Calculated properties

AuH4CoO4 (P-1, No. 2) | HSE06 | maximum local spin moment: 2.056 μB
MnSnO3 (R3c) | PBE (remark: not the ground state) | maximum local spin moment: 4.425 μB
MnHgO3 (Pm-3m, No. 221) | PBEsol | maximum local spin moment: 2.508 μB
HfFe2ZnO6 (R3, No. 146) | r2SCAN+rVV10 | maximum local spin moment: 3.796 μB
WNiSrBaO6 (F-43m, No. 216) | PBE | maximum local spin moment: 1.656 μB
TiCrN2 (P4/mmm, No. 123) | PBE | maximum local spin moment: 2.402 μB
Al2Ni9Ge (P-3m1, No. 164) | r2SCAN | maximum local spin moment: 0.272 μB
Ni3SO6 (R3, No. 146) | r2SCAN+rVV10 (remark: not the ground state) | maximum local spin moment: 1.650 μB
molybdenum dibromide dioxide, Cl-on-O substitution (site 2 of 2) in a sheet, Cl doping level: 25% | PBE (remark: doubtful) | maximum local spin moment: 0.567 μB
TiNiCdTe4, 2D slab | LDA (remark: doubtful) | maximum local spin moment: 0.003 μB
hexagonal GdH3O3 | r2SCAN | maximum local spin moment: 6.763 μB
rutile FeF2 (P42/mnm) | r2SCAN | maximum local spin moment: 3.683 μB [measured: ordered moment 4 μB (for Fe, 23 K)]
libethenite HCu2PO5 | RPBE (remark: doubtful: the cell isn't fully relaxed) | maximum local spin moment: 0.002 μB
Ta2LiNaO6 (R3, No. 146), Ti-on-Ta substitution (site 2 of 2), sublattice concentration 1/8 | PBE | maximum local spin moment: 0.134 μB
cobalt(II,III) oxide (Fd-3m, No. 227) | WC | maximum local spin moment: 2.296 μB [measured: ordered moment 3.4 μB (spinel, for Co, neutron diffraction)]
AlCo3Fe2(110) surface (P4/mmm, No. 123), 8.1 Å thin film | PBE | maximum local spin moment: 2.862 μB
HgNiRb3KO4 (Amm2, No. 38) | PBE+U | maximum local spin moment: 1.544 μB
Zn2SSe (R3m, No. 160), neutral Zn monovacancy (next to 3 S and 1 Se), 28 atoms per supercell | LDA | maximum local spin moment: 0.000 μB
MgCdCr4Se8 (F-43m) | mBJ | maximum local spin moment: 2.862 μB
alpha-copper metavanadate(100) surface, 6.7 Å thin film | LDA (remark: doubtful) | maximum local spin moment: 0.257 μB
wurtzite AlN (P63mc), neutral N vacancy, 36-atom cell | r2SCAN+D3(BJ) | maximum local spin moment: 0.049 μB
CuMgO3 (R-3, No. 148) | r2SCAN | maximum local spin moment: 0.537 μB
gadolinium chloride(0001) surface (P6_3/m, No. 176), 4.1 Å thin film | PBE | maximum local spin moment: 6.773 μB
DyAlO3 (R-3c) | r2SCAN | maximum local spin moment: 4.840 μB [measured: DyAlO3 (Pnma): ordered moment 8.2 μB (for Dy, 1.5 K)]